Pb2TiSnO6 (P4/mmm) by r2SCAN+SOC → calculated band gap 2.2 eV
cesium rhodium fluoride (Cs2RhF5) (P4/mmm, no. 123) by DFT-HSE06 → calculated band gap 2.5 eV
iridium platinum silicide (IrPtSi2) (Pmc21, no. 26) by HISS → calculated band gap 0.0 eV
Sb4S3Se2Te (P3m1, no. 156) by DFT (LDA) → calculated band gap 0.3 eV
Cr4Mo2NbZrC4 (I4mm, no. 107) by r2SCAN+SOC → calculated band gap 0.0 eV
Ac2SiBr2 (P-3m1, no. 164) by LDA (VWN) → calculated band gap 0.3 eV
CuAgGa4As2Te4 (C222), at 8 GPa by DFT-HSE06 → calculated band gap 1.3 eV
GaAl3PAs3 (Cm, no. 8) by DFT (LDA) → calculated band gap 1.4 eV
Nb-Mo compound NbMo (Cmmm, no. 65) by MS2 → calculated band gap 0.0 eV
Ni-Al-Ag-Cu compound Ni12AlAgCu2 (P-1, no. 2) by DFT-HSE06 → calculated band gap 0.0 eV
V7Mo2 (C2/m), +0.75% biaxial strain in the (100) plane by DFT-r2SCAN → calculated band gap 0.0 eV
Pt3FePdNi3 (P4mm) by DFT-HSE06 → calculated band gap 0.0 eV
In2Ga2AsSb3 (P3m1) by HSE12s → calculated band gap 0.0 eV
VHf2TaSi4 (Pmmm), at 6 GPa by revTPSS → calculated band gap 0.0 eV
CdClI (P-1, no. 2), Cm order with 58% unlike pairs by HSE06+D3 → calculated band gap 3.4 eV
tantalum ruthenium germanide (Ta2RuGe2) (P4/mbm, no. 127) by DFT-PBEsol → calculated band gap 0.0 eV
francium platinum fluoride (Fr2PtF6) (Fm-3m, no. 225) by DFT-PBEsol → calculated band gap 2.7 eV
Cr3NiN (P-4m2) by DFT-HSE06 → calculated band gap 0.0 eV
BeHg3STe3 (Pmm2) by DFT (LDA) → calculated band gap 0.0 eV
AlInBP3 (Imm2, no. 44) by BLYP → calculated band gap 0.7 eV
barium yttrium manganese oxide (BaYMn2O6) (P4/mmm, no. 123) by DFT-PBEsol → calculated band gap 0.0 eV
cesium rubidium lithium bromide (CsRbLi2Br4) (Imm2, no. 44), +3.6% shear strain between [100] and [010] by DD-PBE0 → calculated band gap 6.9 eV
Nb-V-Au compound Nb3VAu2 (P1, no. 1) by HISS → calculated band gap 0.0 eV
Rh-Zn-Bi compound Rh3Zn2Bi (P-3m1, no. 164) by PBEsol+SOC → calculated band gap 0.0 eV
Pb4CdSeTe4 (I4/mmm) by DFT-r2SCAN → calculated band gap 0.7 eV
gallium vanadium oxide (GaVO4) (Pnc2, no. 30) by HSE12s → calculated band gap 3.6 eV
plutonium antimonide (PuSb) (Fm-3m, no. 225), +2.25% biaxial strain in the (001) plane by DFT-r2SCAN → calculated band gap 0.0 eV
Fe2S3N (Pm, no. 6) by HSE12s (remark: doubtful) → calculated band gap 0.6 eV
AlSiO3 (P-31m, no. 162), +2% uniaxial strain along [1-100] by DFT-HSE06 → calculated band gap 6.7 eV
CdCrO6I (P-31c, no. 163), spins ferromagnetic by DFT-HSE06 → calculated band gap 2.8 eV
Al3SbAs2 (P-3m1, no. 164), P-3m1 order with 33% unlike pairs by DFT-HSE06 → calculated band gap 0.0 eV
W2TiMoTe8 (P3m1), -0.8% uniaxial strain along [1-100] by mBEEF → calculated band gap 0.0 eV